{"formula": "tetragonal ZnIn2SnN4", "sg": "I-4", "xc": "DFT-HSE06", "formation energy [eV/atom]": 0.06}
{"formula": "tetragonal Cs2ScCl5", "sg": "P4/mmm", "xc": "DFT-r2SCAN", "calculated smallest direct gap [eV]": 3.994}
{"formula": "monoclinic KRbTiF4Cl2", "sg": "Cm", "xc": "mBEEF", "energy of mixing from Rb2TiF4Cl2 and K2TiF4Cl2 in the C2/m structure [meV/atom]": 3.367}
{"formula": "rhombohedral BeCd3S2Se2", "sg": "R3m", "xc": "DFT-r2SCAN", "remark": "without LO-TO splitting", "highest zone-center phonon [cm-1]": 592}
{"formula": "rhombohedral BeMn3O6", "sg": "R3", "xc": "DFT-HSE06", "density [g/cm³]": 4.568, "mean distance to the nearest neighbour [Å]": 1.749, "lattice constant a [Å]": 4.800, "lattice constant c [Å]": 14.74, "mean distance from the Be site to its 6 nearest neighbours [Å]": 2.160}
{"formula": "trigonal Zr4CSb2P", "sg": "P-3m1", "xc": "DFT-r2SCAN", "resistivity at 300 K [μΩ cm]": 61.3}
{"formula": "orthorhombic HfTiNiSi3", "sg": "Amm2", "xc": "HSE12s", "density of states within about 0.2 eV of the Fermi level [states/eV per atom]": 0.490}
{"formula": "rhombohedral Na2ScO6Cl", "sg": "R-3", "xc": "DFT-PBEsol", "remark": "doubtful", "mean electronic relative permittivity": 4.964, "long-wavelength refractive index (mean over directions)": 2.228}